Calculations on B3AlP2As2 (space group R3m) with PET-MAD-S 1.6 (machine-learned potential) yield a second-order elastic constant C44 of 76.44 GPa, a Voigt-Reuss-Hill Poisson ratio ν_VRH of 0.209, a theoretical Vickers hardness (Hv, empirical model) of 12.65 GPa, an aggregate compressional wave velocity VP of 7.667 km/s, a transverse wave speed cT in a polycrystalline solid of 4.652 km/s and a θD from elastic constants of 627.0 K.

Calculations on Hf1 Rh3 Ti2 (space group No. 123) with SevenNet-l3i5 (machine-learned potential) yield a second-order elastic constant C44 of 40.13 GPa, a Voigt-Reuss-Hill Poisson ratio ν_VRH of 0.454, an aggregate compressional wave velocity VP of 4.394 km/s, a transverse wave speed cT in a polycrystalline solid of 1.277 km/s and a θD from elastic constants of 172.6 K.

With MACE-MPA-0 (machine-learned potential), we obtain for Au1 Ga1 V1 (space group No. 189) (remark: not the ground state; doubtful: it relaxed to a cell whose proportions differ from the given one's by over 8%) a second-order elastic constant C44 of 43.44 GPa, a Voigt-Reuss-Hill Poisson ratio ν_VRH of 0.388, an aggregate compressional wave velocity VP of 3.699 km/s, a transverse wave speed cT in a polycrystalline solid of 1.580 km/s and a θD from elastic constants of 212.2 K.

Calculations on Mg1 O6 Se1 Sn1 (space group No. 149) with SevenNet-0+D3(BJ) (machine-learned potential) yield a second-order elastic constant C44 of 51.20 GPa, a Voigt-Reuss-Hill Poisson ratio ν_VRH of 0.288, an aggregate compressional wave velocity VP of 6.345 km/s, a transverse wave speed cT in a polycrystalline solid of 3.463 km/s and a θD from elastic constants of 513.8 K.

With PET-OMat-S (machine-learned potential), we obtain for S2 Se1 Sr3 (space group No. 164) a second-order elastic constant C44 of 35.90 GPa, a Voigt-Reuss-Hill Poisson ratio ν_VRH of 0.226, an aggregate compressional wave velocity VP of 4.677 km/s, a transverse wave speed cT in a polycrystalline solid of 2.784 km/s and a θD from elastic constants of 298.7 K.

With PET-OMAD-S (machine-learned potential), we obtain for S1 Si1 Y2 (space group No. 166) a second-order elastic constant C44 of 68.98 GPa, a Voigt-Reuss-Hill Poisson ratio ν_VRH of 0.244, an aggregate compressional wave velocity VP of 5.490 km/s, a transverse wave speed cT in a polycrystalline solid of 3.194 km/s and a θD from elastic constants of 374.6 K.

Calculations on Ag1 Al1 Mg2 Te4 (space group No. 121) with PET-OMAD-S (machine-learned potential) yield a second-order elastic constant C44 of 18.80 GPa, a Voigt-Reuss-Hill Poisson ratio ν_VRH of 0.337, an aggregate compressional wave velocity VP of 3.608 km/s, a transverse wave speed cT in a polycrystalline solid of 1.787 km/s and a θD from elastic constants of 188.8 K.

With PET-OMAD-S (machine-learned potential), we obtain for HfTaN2 (space group P-3m1) a second-order elastic constant C44 of 151.8 GPa, a Voigt-Reuss-Hill Poisson ratio ν_VRH of 0.270, an aggregate compressional wave velocity VP of 5.798 km/s, a transverse wave speed cT in a polycrystalline solid of 3.256 km/s and a θD from elastic constants of 482.7 K.

With PET-OMat-S (machine-learned potential), we obtain for As1 B1 Ba1 Ir2 (space group No. 107) a second-order elastic constant C44 of 32.67 GPa, a Voigt-Reuss-Hill Poisson ratio ν_VRH of 0.242, an aggregate compressional wave velocity VP of 3.829 km/s, a transverse wave speed cT in a polycrystalline solid of 2.233 km/s and a θD from elastic constants of 272.0 K.

With EAM (force field), we obtain for Ti3Mo4 (space group R-3m) a second-order elastic constant C44 of 77.76 GPa, a Voigt-Reuss-Hill Poisson ratio ν_VRH of 0.290, an aggregate compressional wave velocity VP of 6.192 km/s, a transverse wave speed cT in a polycrystalline solid of 3.368 km/s and a θD from elastic constants of 440.9 K.

Calculations on Cd1 Hg4 Mg2 Te7 (space group No. 160) with DFT-PBEsol yield a second-order elastic constant C44 of 11.16 GPa, a Voigt-Reuss-Hill Poisson ratio ν_VRH of 0.353, an aggregate compressional wave velocity VP of 2.979 km/s, a transverse wave speed cT in a polycrystalline solid of 1.421 km/s and a θD from elastic constants of 146.7 K.

Calculations on CdGaSbTe (space group R3m) with optB88-vdW yield a second-order elastic constant C44 of 15.83 GPa, a Voigt-Reuss-Hill Poisson ratio ν_VRH of 0.294, an aggregate compressional wave velocity VP of 3.416 km/s, a transverse wave speed cT in a polycrystalline solid of 1.843 km/s and a θD from elastic constants of 190.0 K.

With PET-OMat-S (machine-learned potential), we obtain for Al5 N2 P2 Sb1 (space group No. 160) a second-order elastic constant C44 of 34.57 GPa, a Voigt-Reuss-Hill Poisson ratio ν_VRH of 0.318, an aggregate compressional wave velocity VP of 6.276 km/s, a transverse wave speed cT in a polycrystalline solid of 3.245 km/s and a θD from elastic constants of 416.4 K.

With PET-OMat-S (machine-learned potential), we obtain for Ti3Mo2Pt (space group P4/mmm) a second-order elastic constant C44 of 19.01 GPa, a Voigt-Reuss-Hill Poisson ratio ν_VRH of 0.418, an aggregate compressional wave velocity VP of 4.813 km/s, a transverse wave speed cT in a polycrystalline solid of 1.803 km/s and a θD from elastic constants of 242.8 K.

Calculations on Ge3 Hf1 N8 Si2 (space group No. 160) with PET-OMat-S (machine-learned potential) yield a second-order elastic constant C44 of 87.44 GPa, a Voigt-Reuss-Hill Poisson ratio ν_VRH of 0.291, an aggregate compressional wave velocity VP of 7.601 km/s, a transverse wave speed cT in a polycrystalline solid of 4.125 km/s and a θD from elastic constants of 629.9 K.

Calculations on Al3 Mo1 (space group No. 194) with EAM (force field) (remark: doubtful: the cell is unstable against strain in DFT) yield a second-order elastic constant C44 of 13.20 GPa, a Voigt-Reuss-Hill Poisson ratio ν_VRH of 0.346, an aggregate compressional wave velocity VP of 4.792 km/s, a transverse wave speed cT in a polycrystalline solid of 2.326 km/s and a θD from elastic constants of 301.2 K.

With DFT-PBEsol, we obtain for PbCdSeTe (space group R3m) a second-order elastic constant C44 of 26.58 GPa, a Voigt-Reuss-Hill Poisson ratio ν_VRH of 0.327, an aggregate compressional wave velocity VP of 3.272 km/s, a transverse wave speed cT in a polycrystalline solid of 1.659 km/s and a θD from elastic constants of 183.2 K.

With SevenNet-l3i5 (machine-learned potential), we obtain for Ta4W3 (space group P6/mmm) a second-order elastic constant C44 of 26.09 GPa, a Voigt-Reuss-Hill Poisson ratio ν_VRH of 0.412, an aggregate compressional wave velocity VP of 4.078 km/s, a transverse wave speed cT in a polycrystalline solid of 1.574 km/s and a θD from elastic constants of 202.7 K.

Calculations on B2 N1 P1 (space group No. 122) with SevenNet-l3i5 (machine-learned potential) yield a second-order elastic constant C44 of 166.1 GPa, a Voigt-Reuss-Hill Poisson ratio ν_VRH of 0.233, a theoretical Vickers hardness (Hv, empirical model) of 21.34 GPa, an aggregate compressional wave velocity VP of 11.19 km/s, a transverse wave speed cT in a polycrystalline solid of 6.606 km/s and a θD from elastic constants of 1066 K.

Calculations on C3 Hf4 N1 (space group No. 123) with PET-MAD-S 1.6 (machine-learned potential) yield a second-order elastic constant C44 of 151.5 GPa, a Voigt-Reuss-Hill Poisson ratio ν_VRH of 0.191, an aggregate compressional wave velocity VP of 5.925 km/s, a transverse wave speed cT in a polycrystalline solid of 3.661 km/s and a θD from elastic constants of 521.1 K.

With DFT-HSE06, we obtain for Cu1 Rh1 (space group No. 221) a second-order elastic constant C44 of 145.5 GPa, a largest single-site spin moment (m_max) of 1.140 μ_B and a Voigt-Reuss-Hill Poisson ratio ν_VRH of 0.344.

Calculations on C1 Sb1 Zr2 (space group No. 166) with PET-OMat-S (machine-learned potential) yield a second-order elastic constant C44 of 37.25 GPa, a Voigt-Reuss-Hill Poisson ratio ν_VRH of 0.354, an aggregate compressional wave velocity VP of 4.959 km/s, a transverse wave speed cT in a polycrystalline solid of 2.360 km/s and a θD from elastic constants of 300.1 K.

Calculations on TiMo2Cu (space group F-43m) with DFT-PBEsol yield a second-order elastic constant C44 of 66.63 GPa, a directionally averaged bare plasma frequency of 4.709 eV, a directionally averaged resistivity–mean free path product of 7.089 10⁻¹⁶ Ω m², a Voigt-Reuss-Hill Poisson ratio ν_VRH of 0.410, an aggregate compressional wave velocity VP of 5.465 km/s and a transverse wave speed cT in a polycrystalline solid of 2.136 km/s.

With PET-MAD-S 1.6 (machine-learned potential), we obtain for As1 B2 In3 Sb4 (space group No. 160) a second-order elastic constant C44 of 24.44 GPa, a Voigt-Reuss-Hill Poisson ratio ν_VRH of 0.284, a theoretical Vickers hardness (Hv, empirical model) of 4.124 GPa, an aggregate compressional wave velocity VP of 3.935 km/s, a transverse wave speed cT in a polycrystalline solid of 2.163 km/s and a θD from elastic constants of 241.1 K.

Calculations on Rb1 Rh1 Se2 (space group No. 166) with MACE-MPA-0 (machine-learned potential) yield a second-order elastic constant C44 of 23.44 GPa, a Voigt-Reuss-Hill Poisson ratio ν_VRH of 0.283, an aggregate compressional wave velocity VP of 3.749 km/s, a transverse wave speed cT in a polycrystalline solid of 2.063 km/s and a θD from elastic constants of 234.4 K.

Calculations on SrMgAuSi2 (space group I-4m2) with PET-OMat-S (machine-learned potential) yield a second-order elastic constant C44 of 52.37 GPa, a Voigt-Reuss-Hill Poisson ratio ν_VRH of 0.222, an aggregate compressional wave velocity VP of 4.675 km/s, a transverse wave speed cT in a polycrystalline solid of 2.794 km/s and a θD from elastic constants of 335.0 K.

With PET-OMat-S (machine-learned potential), we obtain for NbTa2Mo6 (space group P-31m) a second-order elastic constant C44 of 99.27 GPa, a Voigt-Reuss-Hill Poisson ratio ν_VRH of 0.334, an aggregate compressional wave velocity VP of 5.463 km/s, a transverse wave speed cT in a polycrystalline solid of 2.726 km/s and a θD from elastic constants of 357.6 K.

With PET-MAD-S 1.6 (machine-learned potential), we obtain for ZnCd4S2Te3 (space group R3m) a second-order elastic constant C44 of 13.32 GPa, a Voigt-Reuss-Hill Poisson ratio ν_VRH of 0.342, an aggregate compressional wave velocity VP of 3.554 km/s, a transverse wave speed cT in a polycrystalline solid of 1.742 km/s and a θD from elastic constants of 188.0 K.

With PET-MAD-S 1.6 (machine-learned potential), we obtain for AuAlSe2 (space group P42/m) a second-order elastic constant C44 of 5.25 GPa, a Voigt-Reuss-Hill Poisson ratio ν_VRH of 0.283, an aggregate compressional wave velocity VP of 2.007 km/s, a transverse wave speed cT in a polycrystalline solid of 1.104 km/s and a θD from elastic constants of 119.5 K.

With SevenNet-l3i5 (machine-learned potential), we obtain for Cu1 Sr2 (space group No. 139) a second-order elastic constant C44 of 10.77 GPa, a Voigt-Reuss-Hill Poisson ratio ν_VRH of 0.250, an aggregate compressional wave velocity VP of 3.235 km/s, a transverse wave speed cT in a polycrystalline solid of 1.867 km/s and a θD from elastic constants of 188.0 K.

With DFT-PBEsol, we obtain for C1 F2 In2 (space group No. 164) a second-order elastic constant C44 of 61.16 GPa, a Voigt-Reuss-Hill Poisson ratio ν_VRH of 0.322, an aggregate compressional wave velocity VP of 4.979 km/s, a transverse wave speed cT in a polycrystalline solid of 2.550 km/s and a θD from elastic constants of 360.8 K.

With SevenNet-l3i5 (machine-learned potential), we obtain for In3 S6 Sc1 (space group No. 146) a second-order elastic constant C44 of 16.93 GPa, a Voigt-Reuss-Hill Poisson ratio ν_VRH of 0.366, an aggregate compressional wave velocity VP of 4.830 km/s, a transverse wave speed cT in a polycrystalline solid of 2.218 km/s and a θD from elastic constants of 263.4 K.